Compound & Space group & Method & Remark & Total magnetic moment per atom [μB per atom] \\
\hline
SmAg3Se3 & No. 148 & r2SCAN+rVV10 & 4f moments left out & 0.0 \\